Calculated properties

Within DFT-PBEsol, substitutional Lu on the Sn site (Lu_Sn) in hexagonal Ti2Sn (No. 194) (1 in 12) is found to have a substitution energy of 2.4 eV.

Substitutional C on the B site (C_B) in cubic Mn2Co21B6 (No. 225) (1 in 6) was studied in PET-OMat-S (machine-learned potential), where its substitution energy equals 1.1 eV.

Within DFT-r2SCAN, substitutional Mg on the P site (Mg_P) in a sheet of AgP2VS6 (1 in 4) (remark: not the ground state; doubtful: the reference from which the result counts may be unsound) is found to have a substitution energy of 0.5 eV.

Si substituting for Ge in Heusler FeCo2Ge (Fm-3m) (1 in 8) was studied in DFT-r2SCAN, where its substitution energy equals -0.8 eV.

Substitutional Br on the Se site (Br_Se) (next to 3 In) in rhombohedral In4SnSe8 (No. 160) (1 in 16) was studied in DFT-r2SCAN, where its substitution energy equals -0.7 eV.

Within r2SCAN+SOC, Al substituting for Ge in PtNi3GeSi3 (R3) (1 in 4) (remark: doubtful: it includes the strain energy of another functional's geometry) is found to have a substitution energy of -1.8 eV.

Within DFT-r2SCAN, Sb substituting for Se (next to 1 Ag, 2 Al and 1 Sn) in AgAlSnSe4 (Imma) (1 in 16) is found to have a substitution energy of 2.0 eV.

Within DFT-PBEsol, substitutional Mo on the Al site (Mo_Al) in L21 NbRu2Al (1 in 8) is found to have a substitution energy of 2.9 eV.

Substitutional B on the Si site (B_Si) in langasite-type Sr3Fe3Si2NbO14 (1 in 6) was studied in BEEF-vdW (remark: not the ground state; doubtful: it includes the strain energy of another functional's geometry), where its substitution energy equals 3.1 eV.

As substituting for S in BaAl2S2Se2 (Cccm) (1 in 8) was studied in DFT-PBEsol, where its substitution energy equals 2.9 eV.

Substitutional Br on the F site (Br_F) (site 2 of 6) in monoclinic Ba2TiOF6 (No. 9) (1 in 24) was studied in MS1 (remark: doubtful: it includes the strain energy of another functional's geometry), where its substitution energy equals 3.5 eV.

Within DFT-r2SCAN, substitutional P on the B site (P_B) in tetragonal LaIr4B4 (No. 86) (1 in 16) is found to have a substitution energy of 0.5 eV.

Within optPBE-vdW, Ag substituting for Zn (12-fold site) in BaZn6Si2 (P4/mmm) (1 in 24) (remark: doubtful: it includes the strain energy of another functional's geometry) is found to have a substitution energy of -0.4 eV.

Substitutional In on the Al site (In_Al) in tetragonal ScRhGaAl4 (No. 123) (1 in 16) was studied in vdW-DF3-opt1 (remark: doubtful: it includes the strain energy of another functional's geometry), where its substitution energy equals 0.7 eV.

Within optB88-vdW, substitutional Mo on the Ti site (Mo_Ti) (14-fold site) in trigonal Ti10Sn7 (No. 162) (1 in 20) (remark: doubtful: it includes the strain energy of another functional's geometry) is found to have a substitution energy of 0.7 eV.

Within MS0, substitutional Pd on the Ni site (Pd_Ni) (3-fold site) in monoclinic Ti4NbNi3Ge4 (No. 6) (1 in 6) (remark: doubtful: it includes the strain energy of another functional's geometry) is found to have a substitution energy of -0.4 eV.

Within DFT-HSE06, substitutional Ga on the Zn site (Ga_Zn) in tetragonal La2ZnN2 (No. 139) (1 in 5) is found to have a substitution energy of -0.6 eV.

Substitutional Zn on the Ga site (Zn_Ga) (next to 1 Ga and 3 Te) in a sheet of Ga2TeS (1 in 18) was studied in MACE-MPA-0 (machine-learned potential), where its substitution energy equals 0.5 eV.

Substitutional Pd on the Pt site (Pd_Pt) in hexagonal Mg4IrPtAl2 (No. 187) (1 in 4) was studied in DFT (LDA) (remark: doubtful: it includes the strain energy of another functional's geometry), where its substitution energy equals 0.8 eV.

Within TPSS, substitutional In on the Ga site (In_Ga) in tetragonal Mg5GaSn (No. 123) (1 in 8) (remark: doubtful: it includes the strain energy of another functional's geometry) is found to have a substitution energy of 0.4 eV.

Within r2SCAN+SOC, Sb substituting for Ge (site 6 of 8) in SnGe2 (Cm) (1 in 24) (remark: doubtful: it includes the strain energy of another functional's geometry) is found to have a substitution energy of 0.5 eV.

Within DFT-r2SCAN, substitutional Hg on the Al site (Hg_Al) in orthorhombic Ga3AlN2P2 (No. 38) (1 in 4) (remark: doubtful) is found to have a substitution energy of 3.3 eV.

Within LAK, substitutional Sn on the In site (Sn_In) in tetragonal RhPdIn2 (No. 123) (1 in 16) (remark: doubtful: it includes the strain energy of another functional's geometry) is found to have a substitution energy of 0.6 eV.

Substitutional Hg on the Au site (Hg_Au) in tetragonal AuCuIn2Te4 (No. 121) (1 in 5) was studied in WC (remark: doubtful: it includes the strain energy of another functional's geometry), where its substitution energy equals 0.1 eV.